- beta-Ga2O3, interstitial aluminum atom (Al_{i}), 1×10²⁰ cm⁻³ of defects in the +3 charge state, neglecting phonon-carrier scattering: r2SCAN + T-matrix and Boltzmann transport (remark: this method missed its lab check on dopants that give free carriers; the defect's scattering is probably a little low) avg. phonon-defect scattering rate (ΔIFC only, f = 1.5 THz) 13 ns⁻¹, avg. phonon-defect scattering rate (ΔIFC only, f = 2 THz) 81 ns⁻¹, avg. phonon-defect scattering rate (ΔIFC only, f = 3 THz) 230 ns⁻¹, avg. phonon-defect scattering rate (ΔIFC only, f = 4 THz) 170 ns⁻¹, avg. phonon-defect scattering rate (ΔIFC only, f = 6 THz) 180 ns⁻¹
- rhombohedral ZnInGaO4 in R3m, phosphorus replacing oxygen (P_{O}), 1 × 10²⁰ cm⁻³ defects of charge -1 on oxygen sites surrounded by 3 Ga and 1 Zn, ordered structural model, phonon scattering by carriers ignored: HSE06 (partly with r2SCAN force constants) + T-matrix and Boltzmann transport (remark: the same calculation in r2SCAN missed its lab check on dopants that give free carriers; the defect's scattering is probably a little low; the real, disordered material conducts heat much less well) avg. phonon-defect scattering rate (ΔIFC only, f = 0.5 THz) 0.17 ns⁻¹, avg. phonon-defect scattering rate (ΔIFC only, f = 1 THz) 4.3 ns⁻¹
- 4H-SiC, rhenium replacing carbon (Re_{C}), 4H, C k site, charge state +1, 2 unpaired electrons, off-site Re, free-carrier scattering neglected, defect concentration 1×10²⁰ cm⁻³: PBEsol (partly with r2SCAN force constants) + T-matrix and Boltzmann transport (remark: the same calculation in r2SCAN missed its lab check on dopants that give free carriers; the defect's scattering is probably a little low; leaves out scattering by the defect's spin or reorientation; from a small supercell, whose images affect the defect strongly) avg. phonon-defect scattering rate (ΔIFC only, f = 2 THz) 0.24 ns⁻¹, avg. phonon-defect scattering rate (ΔIFC only, f = 3 THz) 1.4 ns⁻¹, avg. phonon-defect scattering rate (ΔIFC only, f = 4 THz) 5.3 ns⁻¹, avg. phonon-defect scattering rate (ΔIFC only, f = 6 THz) 88 ns⁻¹, avg. phonon-defect scattering rate (ΔIFC only, f = 8 THz) 170 ns⁻¹, avg. phonon-defect scattering rate (ΔIFC only, f = 12 THz) 150 ns⁻¹